{"formula": "In8Ge6BPO28", "sg": "Cm", "case": "(010) surface", "xc": "r2SCAN", "γ_surf [J/m^2]": 1.44}
{"formula": "tetragonal CuAl2PN4(101) surface", "sg": "I-42m", "xc": "r2SCAN+rVV10", "γ_surf [J/m^2]": 2.54}
{"formula": "Mg2HfSn2Se8", "sg": "P43", "case": "(101) surface", "xc": "r2SCAN+rVV10", "remark": "perhaps lowered by a distortion", "γ_surf [J/m^2]": 0.49}
{"formula": "Pb15NiS32", "sg": "C2", "case": "(100) surface, no spin", "xc": "r2SCAN", "γ_surf [J/m^2]": 0.33}